RbSc(SO4)2 (P-3) (start: r²SCAN) was studied in GW (G₀W₀@r2SCAN), where its calculated VBM–CBM gap equals 8.71 eV. Within DFT (r2SCAN), ThPdPb (P6_3mc) is found to have a formation enthalpy of -0.74 eV/atom. Mn2Co2NiSn (P-3m1) was studied in DFT-PBE, where its max. atomic moment equals 3.30 Bohr magnetons, its magnetization equals 1.47 T, its absolute DOS spin polarization at EF equals 85 % and its energy advantage of parallel spin alignment over the best alternative arrangement equals 70.6 meV per magnetic atom. Ta2WSe (P4/nmm) was studied in r2SCAN+rVV10, where its volume equals 18.0 Å³ per atom.